Calculated properties

crystal, symmetry, theory, ρ [g/cc], formation energy ΔE_cp relative to the most competing phases [meV/atom], atomization energy per atom [eV per atom]
Zn2GeSe4, I-4, r2SCAN+rVV10, 5.26, 7, 3.20